First-principles data

HSE06 hybrid DFT run on Cd3CoS4 [Amm2] finished: largest local magnetic moment (spin contribution) = 2.602 μB
HSE06@PBE run on tetragonal GeO₂, N substituting for O (N_O), 1 out of 16 finished: theoretical gap between the highest occupied and lowest unoccupied levels = 2.749 eV, total spin moment m_s of the cell = 1 μB, largest local magnetic moment (spin contribution) = 0.301 μB
HSE06@PBE run on ZnCdCl₄ [C2/m], two-dimensional structure, layer count 1 finished: ionization energy = 8.80 eV
MACE-MPA-0 (machine-learned potential) run on TiZn₂O₄ [P4₃22] finished: heat of formation = -2.25 eV per atom [measured: formation enthalpy = -1649.8 kJ/mol (tetragonal, 298 K)]
r2SCAN+D3(BJ) run on AgNO₂ [Imm2], two-dimensional structure, layer count 1 finished: ionization energy = 6.50 eV
PET-MAD-S 1.6+D3(BJ) (machine-learned potential) run on BiSbN₂F₂ [C2/c] finished: volume = 14.5 Å3/atom
DFT (PBE) run on (10-10)-oriented GaInN₂ surface [R-3m], slab thickness = 3.7 Å finished: surface energy σ = 1.39 J/m^2
DFT (PBE) run on AuCo₃ [Pm-3m] finished: total magnetic moment per atom = 1.31 μB/atom